We ran r2SCAN on gamma-eucryptite (LiAlSiO4) (Pc) and found that its conduction-band density-of-states effective mass is 0.50 m_0, its effective density of states in the conduction band at 300 K is 8.9e+18 cm⁻³, its gap to the next-higher conduction band is 2.22 eV, its effective mass (holes) is 6.8 m_0, its m*_DOS,h is 8.4 m_0 and its VB effective density of states at 300 K is 6.1e+20 cm⁻³.
When TlMg(SO4)2 (R-3) is calculated with r2SCAN, the conduction-band density-of-states effective mass is 4.1 m_0, the effective density of states in the conduction band at 300 K is 2.1e+20 cm⁻³, the effective mass (holes) is 5.7 m_0, the m*_DOS,h is 8.6 m_0, the VB effective density of states at 300 K is 6.4e+20 cm⁻³ and the E(VB) − E(VB−1) in the spin channel of the valence-band maximum is 0.30 eV.
We ran r2SCAN on BaCa2ZnS4 (Cmcm) and found that its conduction-band density-of-states effective mass is 0.52 m_0, its effective density of states in the conduction band at 300 K is 9.4e+18 cm⁻³, its gap to the next-higher conduction band is 0.20 eV, its effective mass (holes) is 1.0 m_0, its m*_DOS,h is 1.3 m_0 and its VB effective density of states at 300 K is 3.5e+19 cm⁻³.
When C9H11N3O2S (Cc) is calculated with r²SCAN+rVV10, the conduction-band density-of-states effective mass is 6.2 m_0, the effective density of states in the conduction band at 300 K is 3.9e+20 cm⁻³, the gap to the next-higher conduction band is 0.00 eV, the effective mass (holes) is 14 m_0, the m*_DOS,h is 11 m_0 and the VB effective density of states at 300 K is 9.8e+20 cm⁻³.
When CoV2O6·2H2O (Pnma) is calculated with r²SCAN+U, the conduction-band density-of-states effective mass is 8.9 m_0, the effective density of states in the conduction band at 300 K is 6.7e+20 cm⁻³, the energy offset of the next same-spin conduction band is 0.00 eV, the m*_DOS,h is 22 m_0, the VB effective density of states at 300 K is 2.5e+21 cm⁻³ and the E(VB) − E(VB−1) in the spin channel of the valence-band maximum is 0.00 eV.
When CaTiGe2O7 (C2) is calculated with r2SCAN, the conduction-band density-of-states effective mass is 7.9 m_0, the effective density of states in the conduction band at 300 K is 5.6e+20 cm⁻³, the gap to the next-higher conduction band is 0.14 eV, the effective mass (holes) is 3.2 m_0, the m*_DOS,h is 4.5 m_0 and the VB effective density of states at 300 K is 2.4e+20 cm⁻³.
We ran r²SCAN+rVV10 on FePtSb6 (C2/m) and found that its conduction-band density-of-states effective mass is 0.52 m_0, its effective density of states in the conduction band at 300 K is 9.4e+18 cm⁻³, its gap to the next-higher conduction band is 0.00 eV, its effective mass (holes) is 0.099 m_0, its m*_DOS,h is 0.088 m_0 and its VB effective density of states at 300 K is 6.6e+17 cm⁻³.
We ran r²SCAN+rVV10 on Ba2InSbO (P21/m) and found that its conduction-band density-of-states effective mass is 0.27 m_0, its effective density of states in the conduction band at 300 K is 3.5e+18 cm⁻³, its gap to the next-higher conduction band is 0.39 eV, its effective mass (holes) is 0.54 m_0, its m*_DOS,h is 1.2 m_0 and its VB effective density of states at 300 K is 3.4e+19 cm⁻³.